| Compound | Symmetry | Case | Functional | Remark | E_f [eV] |
|---|---|---|---|---|---|
| monoclinic Sn₃Cd₃Cu₂O₈ | C2 | neutral Sn vacancy (VSn) (site 1 of 2), 32 atoms per supercell, pure elements as reference | MACE-MPA-0 (machine-learned potential) | - | 1.16 |
| monoclinic Al₆ZnSiN₈ | Pm | neutral Al self-interstitial (Alᵢ), 32 atoms per supercell, pure elements as reference | PBE | - | 7.14 |
| CrB-type nickel monoboride | - | neutral B vacancy (VB), supercell size: 24 atoms, chemical potential limit: B-rich | LDA | doubtful: it includes the strain energy of another functional's geometry | 0.39 |
| tetragonal Al₈CuCoRu₂ | P4/mmm | neutral N interstitial defect (Nᵢ), 24 atoms per supercell, pure elements as reference | SevenNet-0 (machine-learned potential) | - | -0.43 |
| lithium fluoride | - | neutral F vacancy (VF), supercell size: 54 atoms, chemical potential limit: Li-rich | PBEsol | doubtful: it includes the strain energy of another functional's geometry | 1.07 |
| tetragonal InSc₂N₃ | I4/mmm | neutral O interstitial defect (Oᵢ), 30 atoms per supercell, pure elements as reference | SevenNet-0+D3(BJ) (machine-learned potential) | - | 0.77 |
| monoclinic ordered Hg₀.₄Zn₀.₆S₀.₄Se₀.₆ | Cm | neutral Hg vacancy (VHg) (next to 3 S and 1 Se), 30 atoms per supercell, pure elements as reference | r2SCAN | doubtful: it includes the strain energy of another functional's geometry | 1.89 |
| T2-Al₂MgC₂ | - | neutral Al vacancy (VAl), 30 atoms per supercell, pure elements as reference | PET-OMat-S (machine-learned potential) | - | 4.51 |